Lu3HfPt4Sn4 in I-42m by r²SCAN, with independent particles -> k_film(193 nm) 2.18, film n at 193 nm 1.88, absorber thickness for OD = 3 at λ = 193 nm 49 nm